DFT results

We ran PET-OMAD-S (machine-learned potential) on ZrWGeSi$_{3}$ (No. 38) and found that its B$_{0}$ is 161 GPa.
When Fe$_{9}$PtPd$_{2}$ (No. 65) is calculated with DFT (LDA), the electronic density of states near the Fermi level (within about 0.4 eV) is 1.405 states/eV per atom, the degree of spin polarisation around E$_{F}$ is -13.97 % and the maximum spin magnetic moment on a single atom is 2.468 μ_B.
When K$_{2}$Au$_{2}$Zr$_{2}$PN$_{3}$ (No. 42) is calculated with PET-OMAD-S (machine-learned potential) (remark: without LO-TO splitting), the highest-frequency Γ mode without LO–TO splitting is 752 1/cm.
When Mn$_{3}$Fe$_{3}$Ge$_{2}$ (No. 187) (-4.5% [0001] uniaxial strain, lateral dimensions fixed) is calculated with DFT-PBEsol, the electronic density of states near the Fermi level (within about 0.2 eV) is 0.868 states/eV per atom, the degree of spin polarisation around E$_{F}$ is 2.77 %, the maximum spin magnetic moment on a single atom is 1.598 μ_B, the E(ε) − E(0) is 33.09 meV per atom and the uniaxial stress (+ tensile, − compressive) is -21.75 GPa.
We ran DFT-PBEsol on In$_{3}$AsSb$_{2}$ (No. 119) (+0.75% (100) biaxial strain) and found that its computed E$_{g}$ is 0.0 eV.
When InAl2GaPAs3 (Pm) (+1.5% biaxial strain in the (001) plane, other dimensions held) is calculated with RPBE, the computed E$_{g}$ (direct) is 1.087 eV.
When Ta$_{5}$NbN$_{6}$ (No. 8) is calculated with DFT (r2SCAN), the shortest Nb–neighbor distance in the first coordination shell is 2.179 angstrom and the longest Nb–neighbour distance in the first coordination sphere is 2.182 angstrom.
We ran HSE06@PBE on InAlN2 (Cm) and found that its computed E$_{g}$ is 2.3 eV. Experiment gives Al0.5In0.5N (alloy, wurtzite, P63mc) an optical gap of 2.56 eV (film, sputtered on sapphire, degenerate n-type 10^20-10^21 cm-3, Burstein-Moss shifted).